Calculated properties

| Crystal | Case | Method | Remark | Ruthenium 3d5/2 electron binding energy below the Fermi level after calibration against a single experimental peak [eV] | Ru 3d5/2 chemical shift referenced to the substrate's own Ru 3d5/2 line [eV] |
|---|---|---|---|---|---|
| Ru(0001)-(2×2) with 0.25 ML of O in hcp sites | surface Ru atom (bonded to O and 9 Ru, and to F of the adsorbate; 1.1 Å below the adsorbate-free surface's top heavy atom) beside intact adsorbed MoF6, coverage 0.99 per nm² | RPBE ΔSCF on r2SCAN+rVV10 geometries | its lab check passed, but had no case like this; partly dissociated, with a bond stretched by over 18% | 280.23 | 0.23 |